Simulation summary

Calculations on indium tellurate (In2TeO6) (P321) with r²SCAN+rVV10 yield a volume of 12.3 Å³ per atom.

Calculations on Ca5In3 (I4/mcm) with a learned potential, on slabs that it relaxed and DFT didn't yield a mean surface energy of the equilibrium shape, from slabs that a learned potential relaxed and DFT didn't of 0.70 J/m², a share of the equilibrium shape on its main form of face, from slabs that a learned potential relaxed and DFT didn't of 39 %, a flatness of the equilibrium shape, from slabs that a learned potential relaxed and DFT didn't of 1.188, an elongation of the equilibrium shape, from slabs that a learned potential relaxed and DFT didn't of 1 and a sphericity of the equilibrium shape, from slabs that a learned potential relaxed and DFT didn't of 0.96.

With r2SCAN, we obtain for Al32C32OZr8 (P3m1) (non-spin-polarized) a formation energy of -0.38 eV per atom.

Calculations on BiAl2S4 (P4/nnc) with r²SCAN+rVV10 yield a density of 3.88 g/cm³, an energy above competing phases of -19 meV/atom and a cohesive energy of 4.21 eV/atom.

With the study of adsorption in HSE06+D4 (starting from r²SCAN+rVV10's structures), we obtain for the (001) surface of Sn3S4 (C2/m) an adsorption energy of CO by HSE06+D4 of -0.21 eV.

With a hydrogen-like model (on r²SCAN+rVV10's band mass), we obtain for a zirconium dopant on an arsenic site (Zr_As) in beta′-arsenic telluride (P21/m) (remark: a hydrogen-like estimate) a defect's deepest level by HSE06, from the nearer band edge of 0.00 eV and a Zr's donor level below the conduction-band bottom, by HSE06 of 0.00 eV.

Calculations on InAl3As4 (P-43m) with G₀W₀@r²SCAN (with r²SCAN's spin-orbit coupling added) yield a theoretical least direct gap by G0W0 with spin-orbit coupling of 2.35 eV and a theoretical excess of the least direct gap over the band gap by G0W0 with spin-orbit coupling of 0.00 eV.

With r²SCAN+rVV10, we obtain for Ga2O7Si2 (P21/c) a bulk modulus of 132 GPa.

With r²SCAN+rVV10, we obtain for BeMgTe2 (I-42d) a density of 4.35 g/cm³, an energy above competing phases of 37 meV/atom and a cohesive energy of 3.37 eV/atom.

Calculations on the (112) surface of Mg4Ag5Cd (P4/mmm) with r2SCAN yield a work function of 4.04 eV.

Calculations on Co2Sn13 (P-1) with r²SCAN+rVV10 yield a formation energy of 0.09 eV per atom.

Calculations on BaP2Si (C2/c) with r²SCAN+rVV10 yield a bulk modulus of 60 GPa.